Calculated properties

r2SCAN run on Ag6GaSb (Pmm2), -2.25% uniaxial strain along [100] finished: volume = 18 Å³ per atom
LDA run on CPb2 (No. 74) finished: formation energy = 0.8 eV per atom
PBEsol run on NaLiVO2 (Pm) finished: density of states within about 0.4 eV of the Fermi level = 0.457 states/eV per atom, largest spin moment on one atom = 1.674 μB
r2SCAN run on ZrMoTe4, 2D sheet finished: work function = 4.9 eV